hybrid DFT (HSE06) gives ZnGeAs2 (110) deposited on AlInP2 (112) [zincblende (110)], fit 2 (remark: not checked against measurements) a valence-band offset (ZnGeAs2 minus AlInP2) of 0.74 eV and a conduction-band offset (ZnGeAs2 minus AlInP2) of -0.40 eV.
r²SCAN+rVV10 with HSE06 band edges gives P21/m ZrSe3(001) on P-3m1 ZrSe2(0001) a valence-band offset (ZrSe3 minus ZrSe2) of 0.10 eV and a conduction-band offset (ZrSe3 minus ZrSe2) of 0.20 eV.
r²SCAN+rVV10 with HSE06 band edges predicts that SiC2N4 (111) deposited on Mg2Sn (111) has a valence-band offset (SiC2N4 minus Mg2Sn) of -3.11 eV and a conduction-band offset (SiC2N4 minus Mg2Sn) of 2.41 eV.
r²SCAN+rVV10 with HSE06 band edges gives Ag2ZnSnS4 (001) deposited on tetragonal BaTiO3 (100) a valence-band offset (Ag2ZnSnS4 minus BaTiO3) of 1.56 eV and a conduction-band offset (Ag2ZnSnS4 minus BaTiO3) of -0.40 eV.